Within DFT-PBEsol, MoTe3O9 [P31c] is found to have a density of 5.77 g/cm³ and an energy above competing phases of 37 meV/atom.

Within r²SCAN's bands fitted to HSE06's (with spin-orbit coupling), spinel AgIn5S8 (temperature: 600, bands: hse06, carriers: holes, doping: 19) is found to have a band gap of the bands used, in HSE06 with spin-orbit coupling of 0.95 eV.

Within DFT-r2SCAN, the (100) facet of MgAu2O4 [P21/c] (remark: may be polar) is found to have a surface energy of 1.4 J/m2.

V4Mn3Al [R3m] was studied in r²SCAN, quasi-harmonic to first order, where its mean linear thermal expansion at 300 K by r2SCAN equals 13.5 10⁻⁶/K, its mean linear thermal expansion from 300 to 1000 K by r2SCAN equals 14.6 10⁻⁶/K, its mean Grüneisen parameter at 300 K by r2SCAN equals 1.36 and its thermal pressure coefficient at 300 K by r2SCAN equals 3.89 MPa/K.

The (011) facet of Hg3V2O6 [P-1] was studied in DFT-r2SCAN, where its ionization energy equals 7.1 eV.

Within r²SCAN+rVV10, the (110) facet of epsilon-Bi2O3 [Pccn] is found to have a surface energy of 0.4 J/m2.

Within DFT-r2SCAN, Hf2Ti3NbN6 [C2/m] is found to have a formation energy of -1.8 eV/atom.

Rb7BaHfNb7O24 [R3m] was studied in DFT-r2SCAN, where its volume equals 14 Å³/atom.